First-principles data

Compound	Symmetry	Theory	Calculated bandgap energy [eV]
TiAuAg	I4mm	TM	0.0